First-principles data

chalcopyrite LiInTe₂, (001) in-plane biaxial strain of +1.5% | PBE | calculated smallest direct gap: 1.381 eV; vs experiment: unstrained LiInTe2 (tetragonal, I-42d): band gap = 1.5 eV (direct)
Ta5NbC6 (Pmmm) | PBE | N(E) within ~0.4 eV of EF: 0.313 states/eV per atom
ordered Ba₀.₅Sr₀.₅HfO₃ (P4/mmm), uniaxial strain ∥ [001]: +1.2% | PET-OMAD-S (machine-learned potential) | total energy per atom referenced to zero strain: 1.871 meV atom⁻¹ | applied uniaxial stress (σ > 0 for tension): 3.497 GPa
ordered SnZr₀.₅Ti₀.₅O₃ (P4/mmm) | WC | calculated electronic band gap: 1.52 eV
TiNbO₄ (I4̄m2), (001) in-plane biaxial strain of +1.2% | PBEsol | N(E) within ~0.2 eV of EF: 0.591 states/eV per atom | degree of spin polarisation around EF: 40.32 % | largest atomic spin magnetic moment: 0.323 μ_B | total energy per atom referenced to zero strain: 2.926 meV atom⁻¹ | mean in-plane stress (negative in compression): 3.382 GPa
SrPbTi₂O₆ (P4/mmm) | LDA (remark: doubtful) | directional harmonic mean hole mass ⟨1/mh*⟩⁻¹: 1.367 m_e
ordered Ta₀.₁₂₅Nb₀.₈₇₅P (P2/m) | PBEsol | N(E) within ~0.4 eV of EF: 0.706 states/eV per atom
Co₃NiCu (R3m) | RPBE | total magnetic moment per atom: 1.08 μB per atom